Computed values

| Formula | Space group | Theory | Opposite-spin valence band edge below the VBM [eV] | Conduction band edge splitting ΔEc between spin channels [eV] |
|---|---|---|---|---|
| C₈H₂₄FeN₂Se₁₀Sn₄ | I4̄ | r²SCAN+rVV10 | 0.64 | 0.02 |
| Ce2W3O12 | C2/c | r²SCAN+U | 2.75 | 0.08 |
| CH₄O₇P₂Pu | P1̄ | r²SCAN+rVV10 | 0.73 | 0.92 |
| Ba1 Cs2 Se4 U1 | P2/m | r²SCAN+rVV10 | 0.93 | 0.99 |
| NaCaCuF6 | P-31c | r²SCAN | 0.37 | 5.11 |
| Cl8 Mn1 Rb6 | Fm3̄m | r²SCAN+U+rVV10 | 0.92 | 0.20 |
| CaIrF6 | R-3 | r²SCAN | 0.30 | 2.72 |
| C₂₀H₄₀Cl₂CoN₈O₆ | P1̄ | r²SCAN+rVV10 | 0.24 | 1.77 |
| Np1 O4 Rb3 | P2/c | r²SCAN+U | 1.24 | 0.56 |
| Li5Ni3Sn2O10 | P-1 | r²SCAN+U | 0.62 | 2.18 |
| Bi3 O32 V16 | P1 | r²SCAN+U | 1.63 | 0.16 |
| C₅H₁₀CuO₆ | P2₁ | r²SCAN+rVV10 | 0.22 | 2.38 |
| F9 K3 Li2 Rh1 | P3̄m1 | r²SCAN | 0.33 | 2.29 |
| Eu1 F1 K1 O4 S1 | P1̄ | r²SCAN | 5.07 | 0.21 |
| C₁₆H₂₈N₁₀NiO₁₀ | P1̄ | r²SCAN+rVV10 | 0.11 | 0.07 |
| Cl6 O1 S6 Ta2 U1 | P1̄ | r²SCAN+rVV10 | 0.80 | 0.75 |
| Ca1 Fe1 O6 Sn2 | P4₂/nmc | r²SCAN+U | 0.51 | 0.13 |
| Rb3Sc2TiSe6 | C2/m | r²SCAN+rVV10 | 0.93 | 0.22 |
| Cl6 Li1 Np1 Tl1 | P3̄1c | r²SCAN+U | 0.05 | 0.69 |
| Rb2NpO2F4 | C2/m | r²SCAN+U | 0.47 | 0.31 |
| CeSi3N5 | P212121 | r²SCAN | 1.77 | 0.77 |
| Cs2RbGdF6 | P21/c | r²SCAN | 0.85 | 0.04 |
| Br7 Se1 V3 | Cm | r²SCAN+U+rVV10 | 0.48 | 1.12 |
| LaO2 | P-1 | r²SCAN | 0.16 | 3.50 |